Calculated properties

amorphous Si3N4 surface with 4.3 NH2 nm⁻² and 4.3 NH nm⁻², reaction N-H* + HfCl4 → N-HfCl3* + HCl at a full inhibitor layer of butanoic acid (bound by nPrCOOH + NH2* → C4H7O2* + NH3; 4.3 per nm²), less one molecule per cell,, 1.16 nm² cell by optB88-vdW//r2SCAN+rVV10 (remark: not checked against measurements; its edge-sharing tetrahedra may be unusually reactive; one patch of a glass that a learned potential made; the slab has a lower form) => transition-state energy referenced to the reactants at infinite separation 0.19 eV, activation energy from the adsorbed state 1.65 eV, shift of the transition-state energy by the inhibitor, inhibited less uninhibited surface, each at its best site 1.41 eV, energy change of reaction from isolated reactants to adsorbed products -0.44 eV, ΔE_rxn (separated reactants → separated products) -0.27 eV
clean W(110) surface, reaction Hf(NMe2)4 → C8H23HfN4* + H* (by C-H scission; Hf(NMe2)4 = tetrakis(dimethylamido)hafnium) at a full inhibitor layer of trimethoxy(phenyl)silane (bound by SiPh(OMe)3 → SiC9H13O3* + ½ H2; 1.3 per nm²), less one molecule per cell,, 1.48 nm² cell by r2SCAN+rVV10 (remark: not checked against measurements) => transition-state energy referenced to the reactants at infinite separation -2.53 eV, activation energy from the adsorbed state 0.32 eV, shift of the transition-state energy by the inhibitor, inhibited less uninhibited surface, each at its best site 1.08 eV, energy change of reaction from isolated reactants to adsorbed products -4.08 eV
methylated amorphous SiO2 (a model of SiOCH), with 2.8 Si-CH3 and 1.4 OH per nm², reaction O-H* + MoCl5 → O-MoCl4* + HCl at a full inhibitor layer of butylphosphonic acid (bound by BuPO3H2 + OH* → PC4H10O3* + H2O; 0.7 per nm²), 1.45 nm² cell by r2SCAN+rVV10 (remark: not checked against measurements; one patch of a glass that a learned potential made; the slab may have a lower form) => transition-state energy referenced to the reactants at infinite separation 1.61 eV, activation energy from the adsorbed state 3.03 eV, shift of the transition-state energy by the inhibitor, inhibited less uninhibited surface, each at its best site 1.76 eV, energy change of reaction from isolated reactants to adsorbed products 0.61 eV, ΔE_rxn (separated reactants → separated products) 0.94 eV
amorphous Al2O3 with 7.2 OH per nm², reaction [C6H6N]* + Mo(PhEt)2 → [C6H6N]Mo(PhEt)* + PhEt (Mo(PhEt)2 = bis(ethylbenzene)molybdenum) at a full inhibitor layer of aniline (bound by aniline + OH* → C6H6N* + H2O; 4.5 per nm²), less one molecule per cell,, 1.11 nm² cell by r2SCAN+rVV10 (remark: not checked against measurements; from a constrained structure, not a true saddle; one patch of a glass that a learned potential made; the constraint may raise the top; the slab has a lower form) => transition-state energy referenced to the reactants at infinite separation 3.03 eV, activation energy from the adsorbed state 3.92 eV
clean Ru(0001) surface, reaction [C4H9S]* + Ru(EtCp)(NC4H4) → EtCp* + [C4H9S]Ru(NC4H4) (Ru(EtCp)(NC4H4) = (ethylcyclopentadienyl)(pyrrolyl)ruthenium) at a full inhibitor layer of butanethiol (bound by BuSH → C4H9S* + ½ H2; 5.7 per nm²), less one molecule per cell,, 1.57 nm² cell by rev-vdW-DF2//r2SCAN+rVV10 (remark: not checked against measurements; an inhibitor lifts off the surface, over an unknown barrier; includes a rearrangement of the surface; the top may be a constrained point on the way into the layer) => transition-state energy referenced to the reactants at infinite separation 2.60 eV